trigonal W₂Mo₂Se₅Te₃ (P3m1) was studied in HSE06@PBE, where its calculated largest energy gap near the Fermi level equals 0.819 eV and its calculated energy separation between the highest filled and lowest empty states equals 0.819 eV.

Within AM05, tetragonal Ge₅SiN₈ (I4̄) is found to have a calculated largest energy gap near the Fermi level of 2.370 eV and a calculated energy separation between the highest filled and lowest empty states of 2.370 eV.

Within HSE06@PBE, the neutral O vacancy (site 2 of 3) in orthorhombic SnSi₃O₈ (Immm) (supercell of 48 atoms) is found to have a calculated largest energy gap near the Fermi level of 3.735 eV and a calculated energy separation between the highest filled and lowest empty states of 3.735 eV.

Within hybrid DFT (HSE06), hexagonal GeC (P6̄m2) is found to have a calculated largest energy gap near the Fermi level of 1.243 eV and a calculated energy separation between the highest filled and lowest empty states of 1.243 eV.